Calculated properties

Q: What does DFT-r2SCAN give for rhombohedral N2Zr3 (R3m)?
A: The unit-cell parameter a is 3.241 Å and the unit-cell edge length c is 24.05 Å.

Q: What does TM give for HfMn2P2 (I4/mmm)?
A: The density of electronic states g(E) within roughly 0.2 eV on either side of the Fermi level is 0.696 states/eV per atom.

Q: What does DFT-r2SCAN give for Ni31Si12 (P321)?
A: The unit-cell parameter a is 6.596 Å and the unit-cell edge length c is 12.16 Å.
In the lab, it shows a = 6.667, c = 12.277 Å (γ, Ni31Si12 type).

Q: What does MACE-MPA-0 (machine-learned potential) give for monoclinic GeSe6Sn5 (C2/m) (remark: without LO-TO splitting)?
A: The ω_max(Γ) is 142 cm^-1.